Calculated properties

chalcopyrite silver gallium selenide by strained cells' levels (r²SCAN, without spin-orbit coupling) => CBM deformation potential E_def 5.7 eV
ScGaO3 (space group P63cm, No. 185) by strained cells' levels (r²SCAN, without spin-orbit coupling) => CBM deformation potential E_def 5.1 eV